Computed values

According to r²SCAN+rVV10, P₄O₆ (No. 82) has a net magnetic moment μ of 0.00 Bohr magnetons per atom. According to DFT (r2SCAN), ordered Ta₀.₅Nb₀.₅Os₄ (No. 6) has a net magnetic moment μ of 0.00 Bohr magnetons per atom. At the DFT (r2SCAN) level, FeHgSn₂ (No. 41) shows a net magnetic moment μ of 0.00 Bohr magnetons per atom. At the r²SCAN+U level, NiFeHfO5 (P-1) shows a net magnetic moment μ of 0.44 Bohr magnetons per atom.